When the (101) surface of EuFe2P2 in I4/mmm (3.5 Å film) is calculated with PBEsol, the density of states within about 0.2 eV of the Fermi level is 1.971 states/eV per atom, the spin polarisation near the Fermi level is 29.75 % and the largest spin moment on one atom is 6.643 μB.
We ran LDA on a Pd-on-Pt substitution (Pd_Pt) in PtNi3GeSi3 in R3 (1/4 substitution) (remark: doubtful: it includes the strain energy of another functional's geometry) and found that its substitution energy is 0.0 eV.